Relaxed structures from a DFT study of an ordered monolayer of the amine C4H11N (R-NH2 → RNH2*, R = butyl) on bare NiAl(110)

They can include metastable forms, forms that only their symmetry keeps from distorting, and reference structures, such as a clean host or a free molecule. Many lattices were held, and may come from another functional. Learned potentials proposed many of the starting structures, and made any amorphous part.

A slab (8 Al, 4 C, 11 H, 1 N and 8 Ni atoms), relaxed in rev-vdW-DF2 with the first 8 atoms held:
32
Lattice="-2.8575 4.0411 0 -2.8575 -4.0411 0 0 0 30" pbc="T T F"
Ni -2.857 -2.02 1
Al -4.286 0 1
Al -1.429 0 1
Ni -2.857 2.021 1
Al -1.429 -2.021 3.021
Ni -2.857 0 3.021
Ni 0 0 3.021
Al -1.429 2.021 3.021
Al -1.427 -0.013 5.033
Ni -2.836 2.022 5.049
Ni -2.879 -2.018 5.056
Al -4.287 0.008 5.059
Ni -2.824 -0.01 6.96
Ni -0.027 -0.007 6.968
Al -4.279 1.99 7.153
Al -1.44 2.001 7.342
N -4.155 -1.641 9.427
H -3.242 -1.158 9.392
H -4.86 -0.902 9.568
H -1.123 0.389 9.999
H -3.475 1.019 10.426
C -1.346 1.36 10.485
H -3.419 -2.489 11.24
C -2.706 1.305 11.17
H -2.981 2.317 11.525
H -2.441 -0.674 11.999
H -4.863 0 12.403
C -2.71 0.338 12.355
C -4.05 0.292 13.087
H -1.912 0.632 13.063
H -4.306 1.28 13.504
H -4.036 -0.43 13.918

A slab (8 Al, 4 C, 11 H, 1 N and 8 Ni atoms), relaxed in rev-vdW-DF2 with the first 8 atoms held:
32
Lattice="5.7149 0 0 0 4.0411 0 0 0 30" pbc="T T F"
Al 1.429 0 1
Al 4.286 0 1
Ni 0 2.021 1
Ni 2.857 2.021 1
Ni 0 0 3.021
Ni 2.857 0 3.021
Al 1.429 2.021 3.021
Al 4.286 2.021 3.021
Ni 2.868 2.017 5.045
Al 1.43 4.04 5.03
Ni 5.702 2.023 5.056
Al 4.284 4.038 5.072
Ni 0.018 0 6.961
Ni 2.841 4.035 6.972
Al 1.438 2.011 7.139
Al 4.267 2.001 7.351
H 5.493 2.728 9.339
N 4.6 2.219 9.472
H 3.186 3.735 9.637
H 4.836 1.313 9.893
H 2.084 1.562 10.236
C 3.673 3.009 10.317
C 2.624 2.148 11.004
H 4.243 3.568 11.085
H 1.096 3.657 11.121
H 3.126 1.427 11.674
C 1.641 2.991 11.816
H 0.034 1.518 12.031
H 2.209 3.657 12.488
C 0.645 2.19 12.654
H 5.673 2.861 13.196
H 1.16 1.568 13.403

A slab (8 Al, 4 C, 11 H, 1 N and 8 Ni atoms), relaxed in rev-vdW-DF2 with the first 8 atoms held:
32
Lattice="5.7149 0 0 0 4.0411 0 0 0 30" pbc="T T F"
Al 1.429 0 1
Al 4.286 0 1
Ni 0 2.021 1
Ni 2.857 2.021 1
Ni 0 0 3.021
Ni 2.857 0 3.021
Al 1.429 2.021 3.021
Al 4.286 2.021 3.021
Al 4.287 0.003 5.028
Al 1.428 0.006 5.068
Ni 0.01 2.022 5.054
Ni 2.845 2.021 5.057
Ni 2.879 0.011 6.955
Ni 5.696 0.017 6.963
Al 4.29 2.042 7.158
Al 1.421 2.078 7.363
H 2.439 0.955 9.315
H 0.815 0.715 9.398
N 1.537 1.454 9.432
H 5.342 3.255 10.333
H 2.115 3.106 10.593
C 1.487 2.204 10.706
H 5.144 1.663 11.054
C 0.059 2.574 11.092
H 1.938 1.603 11.52
H 3.801 0.178 12.169
H 0.626 0.051 12.525
C 5.7 3.192 12.489
C 4.276 3.556 12.911
H 3.646 2.656 13
H 0.417 2.488 13.225
H 4.262 0.032 13.884

A slab (20 Al, 8 C, 22 H, 2 N and 20 Ni atoms), relaxed in rev-vdW-DF2 with the first 20 atoms held:
72
Lattice="-8.5724 8.0821 0 -2.8575 -4.0411 0 0 0 30" pbc="T T F"
Ni -2.857 -2.02 1
Al -4.286 0 1
Al -1.429 0 1
Ni -8.572 2.021 1
Ni -5.715 2.021 1
Ni -2.858 2.021 1
Al -10.001 4.041 1
Al -7.144 4.041 1
Al -4.286 4.041 1
Ni -8.572 6.062 1
Al -4.286 -2.021 3.021
Al -1.429 -2.021 3.021
Ni -5.715 0 3.021
Ni -2.857 0 3.021
Ni 0 0 3.021
Al -7.144 2.021 3.021
Al -4.286 2.021 3.021
Ni -8.572 4.041 3.021
Ni -5.715 4.041 3.021
Al -7.144 6.062 3.021
Al -10.005 4.04 5.046
Al -4.283 4.034 5.046
Ni -8.572 6.061 5.017
Ni -2.88 -2.017 5.065
Al -4.288 0.011 5.06
Al -1.424 -0.005 5.055
Ni -8.552 2.025 5.069
Ni -5.735 2.028 5.055
Ni -2.836 2.024 5.056
Al -7.145 4.048 5.068
Ni -5.731 -0.005 6.976
Ni -2.844 0 6.967
Ni -11.42 4.036 6.986
Ni -8.603 4.033 6.981
Ni -5.69 4.04 6.968
Al -9.988 6.062 7.146
Al -4.286 2.004 7.166
Al -7.158 6.035 7.176
Al -4.274 -2.041 7.38
Al -7.145 2 7.383
H -7.641 3.399 9.37
N -4.282 -1.719 9.481
H -4.218 -0.689 9.46
N -7.165 2.485 9.466
H -0.838 -0.241 9.679
H -6.181 2.702 9.679
H -2.374 2.092 9.806
H -2.284 -2.196 9.869
H -6.915 -0.197 9.934
H -5.933 5.418 10.168
C -3.257 -2.307 10.381
C -7.789 1.668 10.533
C -0.674 0.264 10.651
H -8.523 5.637 10.736
C -6.959 0.431 10.846
H -10.043 3.72 10.762
H -5.914 0.733 11.06
H -1.612 0.161 11.234
H -3.203 -1.738 11.329
H -7.931 2.275 11.448
C -10.95 3.626 11.388
H -3.834 1.729 11.492
C -8.367 6.193 11.677
H -5.7 3.4 11.846
C -4.647 3.683 12.037
H -7.53 5.721 12.217
C -3.824 2.432 12.344
H -10.737 4.16 12.333
H -9.271 6.071 12.294
H -5.629 -1.35 12.55
H -4.672 4.337 12.928
H -4.213 1.892 13.222

A slab (20 Al, 8 C, 22 H, 2 N and 20 Ni atoms), relaxed in rev-vdW-DF2 with the first 20 atoms held:
72
Lattice="2.8575 8.0821 0 -5.7149 4.0411 0 0 0 30" pbc="T T F"
Ni -2.857 2.021 1
Ni 0 2.021 1
Al -4.286 4.041 1
Al -1.429 4.041 1
Al 1.429 4.041 1
Ni -2.857 6.062 1
Ni 0 6.062 1
Al -1.429 8.082 1
Al 1.429 8.082 1
Ni -2.858 10.103 1
Ni 0 0 3.021
Al -1.429 2.021 3.021
Ni -2.857 4.041 3.021
Ni 0 4.041 3.021
Al -4.286 6.062 3.021
Al -1.429 6.062 3.021
Al 1.429 6.062 3.021
Ni -2.857 8.082 3.021
Ni 0 8.082 3.021
Al -1.429 10.103 3.021
Ni -2.856 2.022 5.027
Al -1.423 4.04 5.042
Al -1.436 8.084 5.036
Ni -2.876 10.105 5.042
Ni 0.02 2.019 5.053
Al -4.281 4.037 5.053
Al 1.427 4.041 5.069
Ni -2.873 6.061 5.052
Ni 0.017 6.067 5.058
Al 1.425 8.086 5.055
Ni -2.843 4.029 6.974
Ni -0.002 4.034 6.984
Ni -2.859 8.088 6.978
Ni -0.026 8.09 6.964
Ni -2.853 12.118 6.956
Al -1.432 6.057 7.125
Al -1.43 2.005 7.175
Al -1.431 10.105 7.162
Al -4.27 6.043 7.379
Al 1.435 6.046 7.397
H 0.708 7.417 9.333
N -4.366 6.095 9.505
N 1.161 6.497 9.48
H 0.97 3.003 9.628
H -3.016 3.84 9.696
H -5.117 5.443 9.769
H -2.309 6.333 9.782
H -2.599 11.163 9.817
H 0.443 5.872 9.871
H -2.768 8.656 9.945
H -0.781 4.39 10.323
C -3.156 5.892 10.343
C 2.319 6.614 10.393
C -2.891 4.423 10.632
C -2.911 9.285 10.846
H -1.428 2.038 10.936
H -0.837 9.79 10.912
C -1.474 4.204 11.169
H -3.251 6.449 11.291
H 2.07 7.245 11.269
H -3.637 4.054 11.36
H -0.896 7.341 11.423
H -3.689 8.805 11.474
C -1.593 9.396 11.611
C -1.232 2.797 11.714
H -1.242 4.948 11.954
H -0.192 2.672 12.06
C -1.085 8.087 12.21
H -1.699 10.148 12.416
H -1.893 2.581 12.568
H -0.141 8.243 12.757
H -1.811 7.654 12.918

A slab (20 Al, 8 C, 22 H, 2 N and 20 Ni atoms), relaxed in rev-vdW-DF2 with the first 20 atoms held:
72
Lattice="2.8575 8.0821 0 -5.7149 4.0411 0 0 0 30" pbc="T T F"
Ni -2.857 2.021 1
Ni 0 2.021 1
Al -4.286 4.041 1
Al -1.429 4.041 1
Al 1.429 4.041 1
Ni -2.857 6.062 1
Ni 0 6.062 1
Al -1.429 8.082 1
Al 1.429 8.082 1
Ni -2.858 10.103 1
Ni 0 0 3.021
Al -1.429 2.021 3.021
Ni -2.857 4.041 3.021
Ni 0 4.041 3.021
Al -4.286 6.062 3.021
Al -1.429 6.062 3.021
Al 1.429 6.062 3.021
Ni -2.857 8.082 3.021
Ni 0 8.082 3.021
Al -1.429 10.103 3.021
Ni -2.857 2.023 5.025
Al -1.435 4.043 5.047
Ni -0.006 6.065 5.022
Ni -2.855 10.105 5.019
Ni 0.024 2.024 5.067
Al -4.285 4.04 5.065
Al 1.43 4.045 5.065
Ni -2.878 6.065 5.063
Al -1.424 8.085 5.057
Al 1.427 8.084 5.056
Ni -0.003 0.003 6.979
Ni -0.012 4.042 6.971
Ni -2.865 4.052 6.994
Ni -2.846 8.081 6.977
Ni 0.005 8.084 7.003
Al -1.446 2.03 7.145
Al 1.431 6.05 7.176
Al -1.415 6.06 7.162
Al -1.434 10.107 7.196
Al -4.281 6.052 7.466
H 0.753 3.186 9.51
N -4.46 6.325 9.511
H 1.865 7.929 9.499
H -2.478 6.992 9.757
H -2.707 4.405 9.897
H -5.137 5.622 9.91
C -3.237 6.447 10.351
N 1.928 8.469 10.376
H 1.062 9.02 10.403
H -2.917 9.893 10.481
H -0.598 5.454 10.578
C -2.713 5.081 10.775
H -1.695 11.048 11.006
H -3.456 7.061 11.244
H -0.913 3.007 11.266
C -2.629 10.552 11.324
C -1.309 5.153 11.374
H -3.41 4.644 11.515
C 2.01 7.567 11.537
H -1.107 8.271 11.533
H 1.046 7.064 11.756
C -0.873 3.829 11.999
H -1.271 5.948 12.14
H 0.156 3.883 12.392
H 2.259 8.173 12.429
C -1.088 8.887 12.447
H -0.207 9.547 12.383
C -2.364 9.715 12.575
H -1.534 3.555 12.839
H -3.23 9.056 12.774
H -0.94 8.216 13.308
H -2.282 10.381 13.454
